First-principles data

* interstitial B at the metastable form of the coincidence interface of RuAl(110) with O-terminated α-quartz SiO2(0001), solute at its lowest-energy site, one per 1.26 nm², with SiO2 strained 1.1% and -1% to fit a 10:6 surface-cell match at 0° rotation: r2SCAN meta-GGA (remark: an idealized interface, with no sites tried inside the SiO2; the partner has distorted; the clean interface may be only metastable; may not be fully relaxed; the host has moments that may be an artifact; the interface was relaxed in a higher electronic state) minimum B-Al distance from the solute 2.50 angstrom, net Bader charge of the B solute -0.09 e, V_Vor(B solute) 10.9 Å^3